Calculated properties

rev-vdW-DF2 gives the band of the scissor of PH2 bonded to Ge (one mode per cell) at the reacting site after the step PH3(g) → PH2* + H* (at the two atoms of one dimer (bare Ge and bare Ge)) on clean Si(001)-2×1 (2.4 nm² cell) (remark: not checked against measurements; the product may have lower forms) an infrared intensity (per cell, field normal to the surface) of 0.7 km/mol.

GGA-PBEsol gives the band of the Si-O stretch of O bonded to Hf and Si (mixed with the bend of OH bonded to Hf and Si; one mode per cell) at the reacting site after the step O-HfCl3* + N2H4 → O-HfCl2(NHNH2)* + HCl (earlier: HfCl4 binds at O-H and loses Cl as HCl) on (101)-oriented alpha-cristobalite SiO2 with 4.9 Q3 Si-OH surface sites per nm² (1.6 nm² surface cell) (remark: not checked against measurements; the product may have lower forms; rough, from few k-points) an infrared intensity (per cell, summed over both in-plane directions) of 340 km/mol.